Compound	Space group	Theory	Shear modulus [GPa]	Young's modulus [GPa]
inverse trirutile Mn2TeO6	P4_2/mnm	r2SCAN	77	203
monoclinic Ca3Ni4Mn(SO4)8	C2/m	r2SCAN+U	42	105